At the PBEsol on HSE06 geometries level, F on C's site next to interstitial N in 4H-SiC (P63mc) (4H polytype, charge +1, spin 1/2, on the hexagonal site of C, about Cs symmetry, nucleus: C with 4 Si at 1.85 to 1.89 Å, 2.64 Å from the atom with the most spin, mean of 2 alike) (remark: a lower, rearranged state exists) shows a ¹³C Fermi contact term a of 1.71 MHz, a dipolar ¹³C hyperfine coupling constant T (A∥ = a<sub>iso</sub> + 2T) of 2.77 MHz and a net unpaired spin inside the atomic Voronoi polyhedron of 0.022 electrons.

At the DD-PBE0 on HSE06 geometries level, Mg on a lattice site (Mg<sub>C</sub>) in cubic diamond (C) (charge 0, spin 1, about C3v symmetry, nucleus: C with 4 C at 1.54 to 1.56 Å, 2.53 Å from the atom with the most spin, mean of 3 alike) shows a ¹³C Fermi contact term a of 3.24 MHz, a dipolar ¹³C hyperfine coupling constant T (A∥ = a<sub>iso</sub> + 2T) of -0.63 MHz and a net unpaired spin inside the atomic Voronoi polyhedron of 0.011 electrons.